Computed values

Task: estimate the r2SCAN+rVV10 result for Sr₅P₃ (space group C2/m, monoclinic).
Answer: average net Bader charge per Sr atom 1.26 e and average net Bader charge per P atom -2.10 e

Q: What does DFT-r2SCAN give for Ca₄ZrPd₅ (space group P4/mmm, tetragonal)?
A: The average net Bader charge per Ca atom is 1.33 e, the average net Bader charge per Zr atom is 1.65 e and the average net Bader charge per Pd atom is -1.40 e.